First-principles data

An O atom (bonded to 1 In, 1 Ga and 1 Zn; to 1 In, 1 Ga and 2 Zn without the defect; 3.19 Å from the defect) at an O vacancy holding one H (charge +1; as H on metal; the missing O was bonded to 2 In and 2 Zn; nearest metals Zn at 1.7 Å, In at 2.5 Å, In at 2.7 Å, Zn at 2.8 Å and Ga at 3.1 Å) in In-Ga-Zn oxide (amorphous, 5:1:3 metal atomic ratio) was studied in r2SCAN (remark: such values missed their lab check; a learned potential made the glass; includes a lasting rearrangement of the glass), where its ¹⁷O quadrupole coupling C_Q (eQV_zz/h) equals 6.20 MHz and its asymmetry parameter η of the electric field gradient tensor equals 0.31.

An O atom (bonded to 2 In and 2 Zn at 1.99 to 2.46 Å) in a-InZnO (In:Zn = 1:3) (melt-quench model no. 2, without defects) was studied in r2SCAN with semicore states (remark: such values missed their lab check; a learned potential made the glass), where its ¹⁷O quadrupole coupling C_Q (eQV_zz/h) equals 1.64 MHz.

Within r2SCAN, an O atom (bonded to 2 In and 1 Ga at 1.80 to 2.19 Å) in amorphous In-Ga oxide (In:Ga = 1:1) (defect-free, quenched sample 3) (remark: such values missed their lab check; a learned potential made the glass) is found to have a ¹⁷O quadrupole coupling C_Q (eQV_zz/h) of 5.07 MHz and an asymmetry parameter η of the electric field gradient tensor of 0.62.

Within LAK on r2SCAN geometries, an O atom (bonded to 2 Ga and 1 Zn; 3.35 Å from the defect) at an O vacancy (charge +2; the missing O was bonded to 1 Ga and 2 Zn; nearest metals Zn at 2.4 Å, Zn at 2.6 Å, Ga at 2.8 Å, Ga at 3.4 Å and Ga at 3.4 Å) in amorphous In-Ga-Zn oxide (In:Ga:Zn = 1:3:2) (remark: such values missed their lab check; a learned potential made the glass) is found to have a ¹⁷O quadrupole coupling C_Q (eQV_zz/h) of 4.41 MHz.

Within LAK on r2SCAN geometries, an O atom (bonded to 2 Ga and 1 Zn; 3.22 Å from the defect) at an O vacancy (charge 0; the missing O was bonded to 2 Ga and 2 Zn; nearest metals Ga at 1.5 Å, Ga at 1.7 Å, Zn at 2.5 Å, Zn at 2.6 Å and Ga at 3.3 Å) in a-GaZnO (Ga:Zn = 5:1) (remark: such values missed their lab check; a learned potential made the glass) is found to have a ¹⁷O quadrupole coupling C_Q (eQV_zz/h) of 4.93 MHz.

An O atom (bonded to 2 In and 2 Zn at 1.94 to 2.26 Å) (the lower in coupling of 2 such) in In-Ga-Zn oxide (amorphous, 2:1:2 metal atomic ratio) (melt-quench model no. 1, without defects) was studied in LAK on r2SCAN geometries (remark: such values missed their lab check; a learned potential made the glass; the sign means little, as η is near 1), where its ¹⁷O quadrupole coupling C_Q (eQV_zz/h) equals -1.89 MHz.

An O atom (bonded to 3 In and 1 Zn at 2.02 to 2.22 Å) in low-density amorphous InGaZnO$_4$ (5.24 g/cm³) (melt-quench model no. 2, without defects) was studied in HSE06 on r2SCAN geometries (remark: such values missed their lab check; a learned potential made the glass), where its ¹⁷O quadrupole coupling C_Q (eQV_zz/h) equals 1.82 MHz.

Within r2SCAN with semicore states, an O atom (bonded to 3 In and 1 Ga at 1.96 to 2.28 Å) in In-Ga-Zn oxide (amorphous, 4:1:1 metal atomic ratio) (melt-quench model no. 3, without defects) (remark: such values missed their lab check; a learned potential made the glass) is found to have a ¹⁷O quadrupole coupling C_Q (eQV_zz/h) of -1.66 MHz.

Within HSE06 on r2SCAN geometries, an O atom (bonded to 4 In; 3.12 Å from the defect) at an O vacancy holding two H (charge +2; as one H on metal and a hydroxyl; the missing O was bonded to 4 In; nearest metals In at 2.1 Å, In at 2.2 Å, In at 2.3 Å, In at 2.3 Å and In at 3.4 Å) in In-Ga-Zn oxide (amorphous, 10:1:1 metal atomic ratio) (remark: such values missed their lab check; a learned potential made the glass) is found to have a ¹⁷O quadrupole coupling C_Q (eQV_zz/h) of -1.98 MHz.

Within r2SCAN, an O atom (bonded to 4 In; 3.62 Å from the defect) at interstitial H (charge +1; as a hydroxyl; nearest metals In at 2.7 Å, In at 2.7 Å, In at 2.8 Å, In at 3.1 Å and In at 3.3 Å) in In$_2$O$_3$ (amorphous) (remark: such values missed their lab check; a learned potential made the glass; includes a lasting rearrangement of the glass) is found to have a ¹⁷O quadrupole coupling C_Q (eQV_zz/h) of -2.23 MHz and an asymmetry parameter η of the electric field gradient tensor of 0.03.

Within HSE06 on r2SCAN geometries, an O atom (bonded to 3 In and 1 Ga; to 2 In and 1 Ga without the defect; 3.07 Å from the defect) at interstitial H (charge +1; as a hydroxyl; nearest metals In at 2.6 Å, In at 2.6 Å, In at 2.7 Å, In at 3.1 Å and In at 3.3 Å) in In-Ga-Zn oxide (amorphous, 3:1:2 metal atomic ratio) (remark: such values missed their lab check; a learned potential made the glass) is found to have a ¹⁷O quadrupole coupling C_Q (eQV_zz/h) of 4.88 MHz.

An O atom (bonded to 4 Ga; 2.88 Å from the defect) at an O vacancy holding one H (charge -1; as H on metal; the missing O was bonded to 3 Ga; nearest metals Ga at 1.8 Å, Ga at 2.2 Å, Ga at 2.4 Å, Ga at 2.8 Å and Zn at 3.2 Å) in In-Ga-Zn oxide (amorphous, 1:4:1 metal atomic ratio) was studied in HSE06 on r2SCAN geometries (remark: such values missed their lab check; a learned potential made the glass; it may ionize in a larger cell; metals trap two of the electrons, and in HSE06 such forms are almost never as stable as charge +1), where its ¹⁷O quadrupole coupling C_Q (eQV_zz/h) equals 2.69 MHz.

An O atom (bonded to 1 In and 2 Ga; 1.59 Å from the defect) at interstitial H (charge -1; as a hydroxyl; nearest metals Ga at 2.5 Å, Ga at 2.6 Å, Ga at 2.6 Å, In at 2.7 Å and Ga at 3.4 Å) in In-Ga-Zn oxide (amorphous, 1:2:1 metal atomic ratio) was studied in r2SCAN (remark: such values missed their lab check; a learned potential made the glass; metals trap two of the electrons, and in HSE06 such forms are almost never as stable as charge +1; includes a lasting rearrangement of the glass), where its ¹⁷O quadrupole coupling C_Q (eQV_zz/h) equals 3.35 MHz and its asymmetry parameter η of the electric field gradient tensor equals 0.86.

An O atom (bonded to 2 In, 1 Ga and 1 Zn; 2.70 Å from the defect) at an O vacancy (charge 0; the missing O was bonded to 2 In and 1 Ga; nearest metals In at 2.0 Å, In at 2.4 Å, Ga at 2.6 Å, Zn at 3.1 Å and In at 3.8 Å) in In-Ga-Zn oxide (amorphous, 1:1:2 metal atomic ratio) was studied in r2SCAN (remark: such values missed their lab check; a learned potential made the glass), where its ¹⁷O quadrupole coupling C_Q (eQV_zz/h) equals 2.29 MHz and its asymmetry parameter η of the electric field gradient tensor equals 0.64.

Within HSE06 on r2SCAN geometries, an O atom (bonded to 2 In and 2 Zn at 1.93 to 2.23 Å) in a-InZnO (In:Zn = 1:1) (melt-quench model no. 1, without defects) (remark: such values missed their lab check; a learned potential made the glass) is found to have a ¹⁷O quadrupole coupling C_Q (eQV_zz/h) of -1.19 MHz.

An O atom (bonded to 2 Ga and 1 Zn at 1.84 to 1.98 Å) in a-GaZnO (Ga:Zn = 2:1) (melt-quench model no. 2, without defects) was studied in LAK on r2SCAN geometries (remark: such values missed their lab check; a learned potential made the glass), where its ¹⁷O quadrupole coupling C_Q (eQV_zz/h) equals 5.46 MHz.

Within r2SCAN, an O atom (bonded to 3 Ga; 3.30 Å from the defect) at an O vacancy (charge 0; the missing O was bonded to 3 Ga; nearest metals Ga at 1.3 Å, Ga at 1.7 Å, Ga at 3.0 Å, Ga at 3.2 Å and Ga at 3.3 Å) in Ga$_2$O$_3$ (amorphous) (remark: such values missed their lab check; a learned potential made the glass; includes a lasting rearrangement of the glass) is found to have a ¹⁷O quadrupole coupling C_Q (eQV_zz/h) of 4.93 MHz and an asymmetry parameter η of the electric field gradient tensor of 0.64.

An O atom (bonded to 3 In; to 4 In without the defect; 2.24 Å from the defect) at an O vacancy (charge 0; the missing O was bonded to 3 In and 1 Ga; nearest metals In at 1.5 Å, In at 1.9 Å, Ga at 2.4 Å, In at 2.8 Å and Zn at 3.2 Å) in amorphous In-Ga-Zn oxide (In:Ga:Zn = 2:1:1) was studied in LAK on r2SCAN geometries (remark: such values missed their lab check; a learned potential made the glass; includes a lasting rearrangement of the glass), where its ¹⁷O quadrupole coupling C_Q (eQV_zz/h) equals 3.78 MHz.

Within r2SCAN with semicore states, an O atom (bonded to 2 In and 2 Ga at 1.87 to 2.28 Å) in amorphous In-Ga-Zn oxide (In:Ga:Zn = 2:2:1) (defect-free, quenched sample 8) (remark: such values missed their lab check; a learned potential made the glass) is found to have a ¹⁷O quadrupole coupling C_Q (eQV_zz/h) of 2.54 MHz.

An O atom (bonded to 1 In and 2 Ga; 2.76 Å from the defect) at an O vacancy holding one H (charge +1; as H on metal; the missing O was bonded to 1 In and 2 Ga; nearest metals Ga at 1.7 Å, In at 2.0 Å, Ga at 2.8 Å, Ga at 2.9 Å and Ga at 3.3 Å) in amorphous In-Ga-Zn oxide (In:Ga:Zn = 2:3:1) was studied in HSE06 on r2SCAN geometries (remark: such values missed their lab check; a learned potential made the glass), where its ¹⁷O quadrupole coupling C_Q (eQV_zz/h) equals 4.99 MHz.

Within r2SCAN, an O atom (of a hydroxyl; neighbours Ga at 1.92 Å (which has 4 O), Ga at 2.22 Å (5 O), In at 2.47 Å (4 O); H at 0.969 Å; 0.97 Å from the defect) at interstitial H (charge -1; as a hydroxyl; nearest metals Ga at 2.4 Å, Ga at 2.5 Å, In at 2.7 Å, Ga at 2.8 Å and In at 3.0 Å) in a-InGaO (In:Ga = 3:1) (remark: such values missed their lab check; a learned potential made the glass; it may ionize in a larger cell; metals trap two of the electrons, and in HSE06 such forms are almost never as stable as charge +1; includes a lasting rearrangement of the glass) is found to have a ¹⁷O quadrupole coupling C_Q (eQV_zz/h) of -6.42 MHz and an asymmetry parameter η of the electric field gradient tensor of 0.33.

Within HSE06 on r2SCAN geometries, an O atom (neighbours Zn at 1.97 Å (which has 4 O), Zn at 1.99 Å (4 O), Ga at 2.06 Å (5 O), Zn at 2.11 Å (5 O); 2.62 Å from the defect) at an O vacancy (charge +2; the missing O was bonded to 4 Zn; nearest metals Zn at 2.2 Å, Zn at 2.6 Å, Zn at 3.0 Å, Ga at 3.1 Å and Zn at 3.2 Å) in a-GaZnO (Ga:Zn = 1:2) (remark: such values missed their lab check; a learned potential made the glass; the sign means little, as η is near 1) is found to have a ¹⁷O quadrupole coupling C_Q (eQV_zz/h) of -2.41 MHz and an asymmetry parameter η of the electric field gradient tensor of 1.

Within LAK on r2SCAN geometries, an O atom (bonded to 3 In and 1 Zn; to 2 In and 1 Zn without the defect; 2.94 Å from the defect) at an O vacancy holding one H (charge +1; as H on metal; the missing O was bonded to 3 In and 1 Zn; nearest metals In at 1.9 Å, Zn at 2.0 Å, In at 2.5 Å, In at 3.1 Å and Zn at 3.5 Å) in In-Ga-Zn oxide (amorphous, 4:2:3 metal atomic ratio) (remark: such values missed their lab check; a learned potential made the glass) is found to have a ¹⁷O quadrupole coupling C_Q (eQV_zz/h) of -2.30 MHz.

An O atom (bonded to 2 In and 2 Zn; 2.70 Å from the defect) at interstitial H (charge +1; as a hydroxyl; nearest metals Zn at 2.5 Å, Zn at 2.6 Å, In at 2.6 Å, In at 2.6 Å and In at 2.8 Å) in In-Ga-Zn oxide (amorphous, 5:1:6 metal atomic ratio) was studied in LAK on r2SCAN geometries (remark: such values missed their lab check; a learned potential made the glass), where its ¹⁷O quadrupole coupling C_Q (eQV_zz/h) equals 2.11 MHz.